Crystal & Symmetry & Method & Bulk modulus [GPa] \\
\hline
AuMg2Sc & #63 & DFT (r2SCAN) & 68 \\
Li2LaTa2O7 & I4/mmm & DFT (r2SCAN) & 115 \\
Ba3Ga2Se6 & C2/c & r2SCAN+rVV10 & 33 \\
MoFeLaCaO6 & #7 & r2SCAN+U & 179 \\
PtBaSeO6 & #149 & DFT (r2SCAN) & 112 \\
Sn2Mg2As3P & #5 & r2SCAN+rVV10 & 57 \\
Hf2InTe4 & #10 & r2SCAN+rVV10 & 28 \\
Al8Mg3Ca & #156 & DFT (r2SCAN) & 66 \\
HfMg5 & #123 & DFT (r2SCAN) & 49 \\
LaAl3B4O12 & #155 & DFT (r2SCAN) & 196 \\
SrCaMnGaO5 & C2 & r2SCAN+U & 132 \\
Mn2ScC2 & #70 & DFT (r2SCAN) & 205 \\
AgCu3La2As4 & #115 & DFT (r2SCAN) & 93 \\
Ti3Mn3S8 & #166 & DFT (r2SCAN) & 79 \\
Ca3Zn9In2 & Immm & DFT (r2SCAN) & 59 \\
PtNi2V & #119 & DFT (r2SCAN) & 239 \\
MgBiCsBr6 & #149 & r2SCAN+rVV10 & 15 \\
Ga3AgSc4 & #123 & DFT (r2SCAN) & 87 \\
C10H11BrClNO3 & #4 & r2SCAN+rVV10 & 16 \\
AlNiFeHf & #216 & DFT (r2SCAN) & 157 \\
Ga2Sr3Ge2 & #71 & DFT (r2SCAN) & 45 \\
Tm15S22 & #12 & DFT (r2SCAN) & 83 \\
Rh2YbGe2 & #139 & DFT (r2SCAN) & 127 \\
KNb2PS10 & Pca21 & r2SCAN+rVV10 & 23 \\
Mn2Fe3Ga3 & Pmmm & DFT (r2SCAN) & 114 \\
InBiS3 & #11 & r2SCAN+rVV10 & 41 \\
RbB3N2H12 & #14 & DFT (r2SCAN) & 13 \\
Al7Pt4Sc3 & #12 & DFT (r2SCAN) & 131 \\
Bi5Gd3O12 & #217 & DFT (r2SCAN) & 66 \\
AgGe2BO6 & #15 & DFT (r2SCAN) & 75 \\
VS2 & #160 & r2SCAN+rVV10 & 49 \\
Sn3Rh2NiMg3 & #189 & DFT (r2SCAN) & 104 \\